According to B3LYP-D4/C-PCM, acidic Si–O hydrolysis (cluster: Si(CH$_3$)$_2$(OH)-OSiH$_3$, model for: low-k SiCOH, etchant: aq. H$_3$O⁺) (3 extra explicit H2O, [etchant] = 1 M, associative pathway) (remark: this method missed its lab check; probably too high, as the hydronium must stay beside the bond) has a Gibbs energy rise at 25 °C (between the two points that set ωB97M-V's barrier) of 108.9 kJ/mol.
At the B3LYP-D4/C-PCM level, the aqueous cleavage of the Si-O bond of Si(CH=CH2)(OH)2-OSiH3 (a cluster model of a low-k film or a silane's monolayer) by HF (3 extra explicit H2O, [etchant] = 1 M, associative pathway) (remark: this method missed its lab check) shows a Gibbs energy rise at 25 °C (between the two points that set ωB97M-V's barrier) of 65.9 kJ/mol.
At the B3LYP-D4/C-PCM level, the Ge–Si bond-breaking reaction in the etching of SiGe by aqueous HF$_2$⁻ with NH$_4$⁺, modeled by the Ge(SiH$_3$)(OH)$_2$-SiH$_3$ cluster (3 more waters included explicitly, 1 mol dm⁻³ etchant with its components already associated, proceeds associatively) (remark: this method missed its lab check; ωB97M-V's barriers for Ge and SiGe are far above those from measured etch rates) shows a Gibbs energy rise at 25 °C (between the two points that set ωB97M-V's barrier) of 145.1 kJ/mol.
According to B3LYP-D4/C-PCM, the aqueous cleavage of the Si-Si bond of Si(SiH3)(OH)2-SiH3 (a cluster model of silicon) by water (helped by F⁻) (3 further explicit waters, etchant at 1 mol/L, associative path) (remark: this method missed its lab check) has a Gibbs energy rise at 25 °C (between the two points that set ωB97M-V's barrier) of 76.0 kJ/mol.
According to B3LYP-D4/C-PCM, the oxidation of the Ge–H bond in GeF$_3$-H by HO$_2$⁻ in water (3 extra explicit H2O, [etchant] = 1 M, multistep oxidation pathway) (remark: this method missed its lab check; ωB97M-V's barriers for Ge and SiGe are far above those from measured etch rates) has a Gibbs energy rise at 25 °C (between the two points that set ωB97M-V's barrier) of 102.3 kJ/mol.
At the B3LYP-D4/C-PCM level, the aqueous cleavage of the Si-O bond of Si(CH3)(OH)2-OSiH3 (a cluster model of a low-k organosilicate) by HF with acetic acid (3 further explicit waters, etchant at 1 mol/L, its parts already together, associative path) (remark: this method missed its lab check) shows a Gibbs energy rise at 25 °C (between the two points that set ωB97M-V's barrier) of 58.7 kJ/mol.
According to B3LYP-D4/C-PCM, the aqueous reaction Si(OH)$_3$-OH + HF$_2$⁻ (Si–O bond scission) (1 further explicit water, etchant at 1 mol/L, associative path) (remark: this method missed its lab check; with so few waters the separated reactants lie too high, so the etchant seems too reactive) has a Gibbs energy rise at 25 °C (between the two points that set ωB97M-V's barrier) of 47.9 kJ/mol.
According to B3LYP-D4/C-PCM, the aqueous cleavage of the Si-O bond of Si(OH)2-O in the ring Si(OH)2O(SiH2O)2 (a cluster model of strained SiO2) by water (helped by H3PO4) (3 extra explicit H2O, [etchant] = 1 M, associative pathway) (remark: this method missed its lab check) has a Gibbs energy rise at 25 °C (between the two points that set ωB97M-V's barrier) of 74.3 kJ/mol.
At the B3LYP-D4/C-PCM level, aqueous Si-O scission with the HF/H$_3$O⁺ pair as the etchant (SiF$_3$-OSi(OSiH$_3$)$_3$ cluster for SiO$_2$) (3 more waters included explicitly, 1 mol dm⁻³ etchant with its components already associated, proceeds associatively) (remark: this method missed its lab check) shows a Gibbs energy rise at 25 °C (between the two points that set ωB97M-V's barrier) of 35.1 kJ/mol.
According to B3LYP-D4/C-PCM, the aqueous cleavage of the Si-O bond of SiF3-OSiF3 (a cluster model of SiO2) by OH⁻ (3 further explicit waters, etchant at 1 mol/L, associative path) (remark: this method missed its lab check) has a Gibbs energy rise at 25 °C (between the two points that set ωB97M-V's barrier) of 39.3 kJ/mol.
According to B3LYP-D4/C-PCM, Si–N bond cleavage in the silicon nitride cluster model Si(NHSiH$_3$)$_2$(OH)-NHSiH$_3$ by HF with acetic acid in aqueous solution (3 more waters included explicitly, 1 mol dm⁻³ etchant with its components already associated, proceeds associatively) (remark: this method missed its lab check; ωB97M-V's Si-N barriers are far below those from measured etch rates) has a Gibbs energy rise at 25 °C (between the two points that set ωB97M-V's barrier) of 41.1 kJ/mol.
At the B3LYP-D4/C-PCM level, Si(CH$_3$)(OH)$_2$–OH + F⁻(aq) (Si–O cleavage, low-k OSG cluster model) (3 extra explicit H2O, [etchant] = 1 M, associative pathway) (remark: this method missed its lab check) shows a Gibbs energy rise at 25 °C (between the two points that set ωB97M-V's barrier) of 89.4 kJ/mol.
At the B3LYP-D4/C-PCM level, Al(OH)$_2$(H$_2$O)–NHAl(OH)$_2$(H$_2$O) + H2O (aqueous Al–N cleavage, AlN cluster model) (hydrolysis pathway, in pure water, 3 extra water molecules treated explicitly) (remark: this method missed its lab check; the metal has fewer neighbors than in many solids, so may react far more easily than its film; the metal may hold too few waters; ωB97M-V's barriers on metals are below measured ones; forms with a further bridge, which can be much lower, were left out) shows a Gibbs energy rise at 25 °C (between the two points that set ωB97M-V's barrier) of 57.3 kJ/mol.
According to B3LYP-D4/C-PCM, Sc(OH)$_2$(H$_2$O)–NHSc(OH)$_2$(H$_2$O) + H2O (aqueous Sc–N cleavage, ScN cluster model) (hydrolysis pathway, in pure water, 3 extra water molecules treated explicitly) (remark: this method missed its lab check; the metal has fewer neighbors than in many solids, so may react far more easily than its film; the metal may hold too few waters; ωB97M-V's barriers on metals are below measured ones; forms with a further bridge, which can be much lower, were left out) has a Gibbs energy rise at 25 °C (between the two points that set ωB97M-V's barrier) of 52.7 kJ/mol.
According to B3LYP-D4/C-PCM, aqueous Si-O scission with the HF/H$_3$O⁺ pair as the etchant (Si(OH)$_3$-OSiF$_3$ cluster for SiO$_2$) (3 more waters included explicitly, 1 mol dm⁻³ etchant with its components already associated, proceeds associatively) (remark: this method missed its lab check) has a Gibbs energy rise at 25 °C (between the two points that set ωB97M-V's barrier) of 47.1 kJ/mol.
At the B3LYP-D4/C-PCM level, the aqueous cleavage of the Si-Si bond of SiF-Si across the dimer of a nine-atom cage cut from Si(100) and capped with H (a cluster model of silicon) by water (microsolvated by 3 additional waters, in pure water, direct adduct-free channel) (remark: this method missed its lab check; a lower path may exist) shows a Gibbs energy rise at 25 °C (between the two points that set ωB97M-V's barrier) of 97.9 kJ/mol.
According to B3LYP-D4/C-PCM, Si-Si bond cleavage in SiF$_3$-SiH$_3$ (a cluster model of silicon) by HF$_2$⁻ in aqueous solution (3 extra explicit H2O, [etchant] = 1 M, associative pathway) (remark: this method missed its lab check) has a Gibbs energy rise at 25 °C (between the two points that set ωB97M-V's barrier) of 78.5 kJ/mol.
According to B3LYP-D4/C-PCM, Ge-O bond breaking by acid hydrolysis (H$_3$O⁺, aqueous) in the GeCl$_2$(OH)-OGeH$_3$ cluster model of GeO$_2$ (3 extra explicit H2O, [etchant] = 1 M, associative pathway) (remark: this method missed its lab check) has a Gibbs energy rise at 25 °C (between the two points that set ωB97M-V's barrier) of 59.1 kJ/mol.
According to B3LYP-D4/C-PCM, the aqueous cleavage of the Ta-O bond of TaO(OH)2-OTaO(OH)2 (a cluster model of Ta2O5) by acid hydrolysis with H3O⁺ (4 further explicit waters, etchant at 1 mol/L, hydrolysis) (remark: this method missed its lab check; the metal has fewer neighbors than in many solids, so may react far more easily than its film; the metal may hold too few waters; ωB97M-V's barriers on metals are below measured ones; forms with a further bridge, which can be much lower, were left out) has a Gibbs energy rise at 25 °C (between the two points that set ωB97M-V's barrier) of 70.4 kJ/mol.
According to B3LYP-D4/C-PCM, the aqueous cleavage of the Si-N bond of Si(NHSiH3)3-NH2 (a cluster model of silicon nitride) by NH2OH (by its O) (3 extra explicit H2O, [etchant] = 1 M, associative pathway) (remark: this method missed its lab check; ωB97M-V's Si-N barriers are far below those from measured etch rates) has a Gibbs energy rise at 25 °C (between the two points that set ωB97M-V's barrier) of 73.7 kJ/mol.
According to B3LYP-D4/C-PCM, aqueous Si-O scission with the HF/H$_3$O⁺ pair as the etchant (SiF$_3$-OSiF$_3$ cluster for SiO$_2$) (3 more waters included explicitly, 1 mol dm⁻³ etchant with its components already associated, proceeds associatively) (remark: this method missed its lab check; rough, as its top isn't a saddle) has a Gibbs energy rise at 25 °C (between the two points that set ωB97M-V's barrier) of 25.4 kJ/mol.
At the B3LYP-D4/C-PCM level, the breaking of the Ge-H bond by aqueous OH⁻ in germanium modeled as the cluster Ge(GeH$_3$)$_2$(OH)-H (3 extra explicit H2O, [etchant] = 1 M, associative pathway) (remark: this method missed its lab check; rough, as its top isn't a saddle; ωB97M-V's barriers for Ge and SiGe are far above those from measured etch rates) shows a Gibbs energy rise at 25 °C (between the two points that set ωB97M-V's barrier) of 118.0 kJ/mol.
At the B3LYP-D4/C-PCM level, Ge–H bond cleavage by H2O in the Ge(GeH$_3$)$_2$(SiH$_3$)–H cluster model of SiGe in aqueous solution (microsolvated by 3 additional waters, in pure water, direct adduct-free channel) (remark: this method missed its lab check; ωB97M-V's barriers for Ge and SiGe are far above those from measured etch rates) shows a Gibbs energy rise at 25 °C (between the two points that set ωB97M-V's barrier) of 197.0 kJ/mol.
According to B3LYP-D4/C-PCM, acidic Si–C hydrolysis (cluster: Si(OSiH$_3$)(OH)$_2$-CH$_3$, model for: low-k SiCOH, etchant: aq. H$_3$O⁺) (1 M etchant, +3 explicit H2O, dissociative route) (remark: this method missed its lab check; probably too high, as the hydronium must stay beside the bond) has a Gibbs energy rise at 25 °C (between the two points that set ωB97M-V's barrier) of 172.6 kJ/mol.